When the band of the wag of NH2 bonded to Hf and Si (the lower in wavenumber of 2 such; one mode per cell) at the reacting site after the step N-H* + N-HfCl3* → (N)2HfCl2* + HCl (earlier: HfCl4 binds at N-H and loses Cl as HCl) on β-Si3N4(0001) with 6.0 NH2/nm² and 6.0 NH/nm² (lateral cell size 1.5 nm²) is calculated with PBEsol (remark: not checked against measurements; another conformer than in r2SCAN+rVV10; the product may have lower forms; less sure, as it couples to atoms that were held; rough, from few k-points), the integrated IR absorption intensity per cell, summed over both in-plane polarisations is 100 km/mol.
We ran rev-vdW-DF2 on the band of the antisymmetric deformation of CH3 bonded to Si (6 modes per cell) at the reacting site before the step O-SiMe3* + AlCl3 → O-AlCl2* + SiMe3Cl (earlier: SiMe3(NMe2) binds at O-H and loses NMe2 as HNMe2) on α-cristobalite SiO2(101) surface with 4.9 single silanol groups per nm² (lateral cell size 1.6 nm²) (remark: not checked against measurements) and found that its infrared intensity per cell for polarization perpendicular to the surface is 9.8 km/mol.
When the band of the C-H stretch of CH bonded to three Si (one mode per cell) at the reacting site before the step Cl* + H* → HCl(g) (at neighbouring atoms of two dimers in one row (Si-Cl and C-H)) on otherwise clean Si(001)-2×1 (2.4 nm² cell) is calculated with PBEsol (remark: not checked against measurements), the infrared intensity per cell for polarization perpendicular to the surface is 0.7 km/mol.